First-principles data

rutile titanium dioxide [P4_2/mnm, tetragonal], technetium dopant on a titanium site, charge -1, spin 1, about D2h symmetry, nucleus: Ti with 6 O at 1.86 to 2.05 Å, 2.84 Å from the atom with the most spin, mean of 2 alike by DFT-HSE06 (remark: hardly checked against measurements for such a metal; much of the isotropic part may be the PAW potential's error; the orbital term is left out, and may be large) => smallest-magnitude principal value of the ⁴⁷Ti hyperfine tensor -0.32 MHz, principal value of A(⁴⁷Ti) with the second-largest magnitude -1.11 MHz, largest-magnitude principal value of the ⁴⁷Ti hyperfine tensor -1.69 MHz, a_iso^core(⁴⁷Ti) -1.24 MHz